When RuRh5 (P2/m) is calculated with PBEsol+SOC, the electronic DOS in a window of about ±0.4 eV centered on the Fermi energy is 1.230 states/eV per atom. When ZrSnO4 (Cmmm) (under 2 GPa pressure) is calculated with LDA (remark: without LO-TO splitting), the highest phonon wavenumber at q = 0 (without LO–TO splitting) is 771 cm⁻¹.